DFT results

According to r2SCAN meta-GGA, TiCoIn in P-62m, hexagonal has a (ρλ)_max (worst transport axis) of 46.8 ×10⁻¹⁶ Ω m² and a transport spin polarization of 13 %.
At the r2SCAN meta-GGA level, Ti5NbBi2 in I4/mmm shows a density of states at the Fermi level with spin-orbit coupling of 0.88 per eV per atom.